Simulation summary

At the PBEsol level, PtCoSi$_2$ (space group Pmc2$_1$) (+1.5% biaxial strain in the (001) plane) shows a mean atomic volume of 13.4 Å³/atom.
At the PBEsol level, SnRhLa (space group P-62m) shows a mean atomic volume of 22.3 Å³/atom.